LuCu2Si2 (I4/mmm): calculated and measured properties

Debye temperature: calculated: DFT (PBEsol) 412.7 K; PET-OMAD-S (machine-learned potential) 365.5 K; DFT (r2SCAN) 423 K | lab: 376 K (polycrystal, calorimetric, from low-temperature T^3 term, low-temperature specific heat)
Band gap: calculated: rev-vdW-DF2 0.00 eV; HSEsol+SOC 0.00 eV; PBE+SOC 0.00 eV; r²SCAN-L 0.00 eV; MS2 0.00 eV; hybrid DFT (HSE06) 0.00 eV; r²SCAN+SOC 0.00 eV; DFT (PBEsol) 0.00 eV; r²SCAN+rVV10 0.00 eV; DFT-LDA 0.00 eV; DFT (r2SCAN) 0.00 eV; DFT (PBE) 0.00 eV; PBEsol+D3 0.00 eV | lab: 0 eV (a metal, no gap)
Lattice constant c: calculated: DFT (PBEsol) 9.923 Å; DFT (r2SCAN) 9.947 Å | lab: 9.995 Å (ThCr2Si2 type, powder, 300 K, X-ray diffraction)